Calculated properties

Ni6O7 (P-1) by r²SCAN+U → MFP above which phonons contribute half of κ_L at 300 K from the Boltzmann transport equation with r²SCAN+U 48.3 nm, four-phonon contribution to the total scattering rate of heat-carrying phonons at 300 K (BTE, r2SCAN+U) 3.2 %, increase in κ_L for isotopically pure versus natural material at 300 K in r2SCAN+U 1.3 %
Ni2Ge3O8 (C2/m) by r²SCAN+U → MFP above which phonons contribute half of κ_L at 300 K from the Boltzmann transport equation with r²SCAN+U 102.5 nm, four-phonon contribution to the total scattering rate of heat-carrying phonons at 300 K (BTE, r2SCAN+U) 3.0 %
Mg15NiO16 (P4/mmm) by r²SCAN+U → MFP above which phonons contribute half of κ_L at 300 K from the Boltzmann transport equation with r²SCAN+U 254.8 nm, four-phonon contribution to the total scattering rate of heat-carrying phonons at 300 K (BTE, r2SCAN+U) 5.0 %
Ca5Co2Sc2O12 (C2) by r²SCAN+U → MFP above which phonons contribute half of κ_L at 300 K from the Boltzmann transport equation with r²SCAN+U 31.1 nm, four-phonon contribution to the total scattering rate of heat-carrying phonons at 300 K (BTE, r2SCAN+U) 6.9 %
MgNi2O3 (Immm) by r²SCAN+U → MFP above which phonons contribute half of κ_L at 300 K from the Boltzmann transport equation with r²SCAN+U 327.3 nm, four-phonon contribution to the total scattering rate of heat-carrying phonons at 300 K (BTE, r2SCAN+U) 6.0 %
Mg4VO5 (P63/mmc) by r²SCAN+U → MFP above which phonons contribute half of κ_L at 300 K from the Boltzmann transport equation with r²SCAN+U 22.7 nm, four-phonon contribution to the total scattering rate of heat-carrying phonons at 300 K (BTE, r2SCAN+U) 9.5 %, increase in κ_L for isotopically pure versus natural material at 300 K in r2SCAN+U 10.2 %
β-FeB4O7 by r²SCAN+U → MFP above which phonons contribute half of κ_L at 300 K from the Boltzmann transport equation with r²SCAN+U 29.2 nm, four-phonon contribution to the total scattering rate of heat-carrying phonons at 300 K (BTE, r2SCAN+U) 5.9 %
NaFePtO4 (Pmc21) by r²SCAN+U → MFP above which phonons contribute half of κ_L at 300 K from the Boltzmann transport equation with r²SCAN+U 36.1 nm, four-phonon contribution to the total scattering rate of heat-carrying phonons at 300 K (BTE, r2SCAN+U) 6.3 %
MnPdPt2O6 (R3) by r²SCAN+U → MFP above which phonons contribute half of κ_L at 300 K from the Boltzmann transport equation with r²SCAN+U 84.1 nm, four-phonon contribution to the total scattering rate of heat-carrying phonons at 300 K (BTE, r2SCAN+U) 5.5 %
Cs3CuO3 (Pbca) by r²SCAN+U → MFP above which phonons contribute half of κ_L at 300 K from the Boltzmann transport equation with r²SCAN+U 4.5 nm, four-phonon contribution to the total scattering rate of heat-carrying phonons at 300 K (BTE, r2SCAN+U) 15.0 %
Li4Fe2Cr3V3O16 (Cm) by r²SCAN+U → MFP above which phonons contribute half of κ_L at 300 K from the Boltzmann transport equation with r²SCAN+U 18.6 nm, four-phonon contribution to the total scattering rate of heat-carrying phonons at 300 K (BTE, r2SCAN+U) 12.1 %
RaNiO(O2) (Cmc21) by r²SCAN+U → MFP above which phonons contribute half of κ_L at 300 K from the Boltzmann transport equation with r²SCAN+U 8.5 nm, four-phonon contribution to the total scattering rate of heat-carrying phonons at 300 K (BTE, r2SCAN+U) 25.0 %
Mg30ZnCrO32 (P4/mmm) by r²SCAN+U → MFP above which phonons contribute half of κ_L at 300 K from the Boltzmann transport equation with r²SCAN+U 325.3 nm, four-phonon contribution to the total scattering rate of heat-carrying phonons at 300 K (BTE, r2SCAN+U) 3.9 %
GeVO4 (I41md) by r²SCAN+U → MFP above which phonons contribute half of κ_L at 300 K from the Boltzmann transport equation with r²SCAN+U 48.5 nm, four-phonon contribution to the total scattering rate of heat-carrying phonons at 300 K (BTE, r2SCAN+U) 3.9 %
Na4NpO5 (I4/m) by r²SCAN+U → MFP above which phonons contribute half of κ_L at 300 K from the Boltzmann transport equation with r²SCAN+U 52.2 nm, four-phonon contribution to the total scattering rate of heat-carrying phonons at 300 K (BTE, r2SCAN+U) 14.0 %
SmBiV2W2O12 (Pc) by r²SCAN+U → MFP above which phonons contribute half of κ_L at 300 K from the Boltzmann transport equation with r²SCAN+U 52.0 nm, four-phonon contribution to the total scattering rate of heat-carrying phonons at 300 K (BTE, r2SCAN+U) 6.7 %
NaNi2O4 (Pmmn) by r²SCAN+U → MFP above which phonons contribute half of κ_L at 300 K from the Boltzmann transport equation with r²SCAN+U 13.4 nm, four-phonon contribution to the total scattering rate of heat-carrying phonons at 300 K (BTE, r2SCAN+U) 11.2 %
Fe3Ge2O8 (P21/c) by r²SCAN+U → MFP above which phonons contribute half of κ_L at 300 K from the Boltzmann transport equation with r²SCAN+U 70.4 nm, four-phonon contribution to the total scattering rate of heat-carrying phonons at 300 K (BTE, r2SCAN+U) 3.2 %
TiV3O8 (P1) by r²SCAN+U → MFP above which phonons contribute half of κ_L at 300 K from the Boltzmann transport equation with r²SCAN+U 37.9 nm, four-phonon contribution to the total scattering rate of heat-carrying phonons at 300 K (BTE, r2SCAN+U) 4.1 %, κ_L/κ_L,bulk for 50 nm grains at 300 K (r2SCAN+U) 60 %
Nd4NiMn3O12 (P-1) by r²SCAN+U → MFP above which phonons contribute half of κ_L at 300 K from the Boltzmann transport equation with r²SCAN+U 51.1 nm, four-phonon contribution to the total scattering rate of heat-carrying phonons at 300 K (BTE, r2SCAN+U) 3.3 %
AlMoO4 (Cmmm) by r²SCAN+U → MFP above which phonons contribute half of κ_L at 300 K from the Boltzmann transport equation with r²SCAN+U 32.5 nm, four-phonon contribution to the total scattering rate of heat-carrying phonons at 300 K (BTE, r2SCAN+U) 4.7 %
WSi2O6 (C2/c) by r²SCAN+U → MFP above which phonons contribute half of κ_L at 300 K from the Boltzmann transport equation with r²SCAN+U 17.2 nm, four-phonon contribution to the total scattering rate of heat-carrying phonons at 300 K (BTE, r2SCAN+U) 13.6 %
BaCoTeO6 (P312) by r²SCAN+U → MFP above which phonons contribute half of κ_L at 300 K from the Boltzmann transport equation with r²SCAN+U 27.4 nm, four-phonon contribution to the total scattering rate of heat-carrying phonons at 300 K (BTE, r2SCAN+U) 3.0 %
perovskite YTiO3 (Pnma) by r²SCAN+U → MFP above which phonons contribute half of κ_L at 300 K from the Boltzmann transport equation with r²SCAN+U 30.4 nm, four-phonon contribution to the total scattering rate of heat-carrying phonons at 300 K (BTE, r2SCAN+U) 5.7 %, phonon thermal conductivity over coefficient of linear thermal expansion (κ_ph/α) at 300 K from r2SCAN+U 0.60 MW/m
Mg2VO3 (C2/m) by r²SCAN+U → MFP above which phonons contribute half of κ_L at 300 K from the Boltzmann transport equation with r²SCAN+U 51.0 nm, four-phonon contribution to the total scattering rate of heat-carrying phonons at 300 K (BTE, r2SCAN+U) 5.2 %
HfV3O8 (Pc) by r²SCAN+U → MFP above which phonons contribute half of κ_L at 300 K from the Boltzmann transport equation with r²SCAN+U 8.9 nm, four-phonon contribution to the total scattering rate of heat-carrying phonons at 300 K (BTE, r2SCAN+U) 7.0 %
double perovskite Ba2MnWO6 by r²SCAN+U → MFP above which phonons contribute half of κ_L at 300 K from the Boltzmann transport equation with r²SCAN+U 11.9 nm, four-phonon contribution to the total scattering rate of heat-carrying phonons at 300 K (BTE, r2SCAN+U) 13.8 %
Hf2MoO6 (P-1) by r²SCAN+U → MFP above which phonons contribute half of κ_L at 300 K from the Boltzmann transport equation with r²SCAN+U 73.7 nm, four-phonon contribution to the total scattering rate of heat-carrying phonons at 300 K (BTE, r2SCAN+U) 2.3 %
MgMnTi2O6 (R3) by r²SCAN+U → MFP above which phonons contribute half of κ_L at 300 K from the Boltzmann transport equation with r²SCAN+U 56.8 nm, four-phonon contribution to the total scattering rate of heat-carrying phonons at 300 K (BTE, r2SCAN+U) 4.8 %, phonon thermal conductivity over coefficient of linear thermal expansion (κ_ph/α) at 300 K from r2SCAN+U 1.02 MW/m
Ca3Mo2O7 (Cc) by r²SCAN+U → MFP above which phonons contribute half of κ_L at 300 K from the Boltzmann transport equation with r²SCAN+U 41.5 nm, four-phonon contribution to the total scattering rate of heat-carrying phonons at 300 K (BTE, r2SCAN+U) 4.8 %
ZnNiP2O7 (P21/c) by r²SCAN+U → MFP above which phonons contribute half of κ_L at 300 K from the Boltzmann transport equation with r²SCAN+U 33.0 nm, four-phonon contribution to the total scattering rate of heat-carrying phonons at 300 K (BTE, r2SCAN+U) 10.0 %
Rh2O3(II)-type Fe2O3 by r²SCAN+U → MFP above which phonons contribute half of κ_L at 300 K from the Boltzmann transport equation with r²SCAN+U 39.2 nm, four-phonon contribution to the total scattering rate of heat-carrying phonons at 300 K (BTE, r2SCAN+U) 4.2 %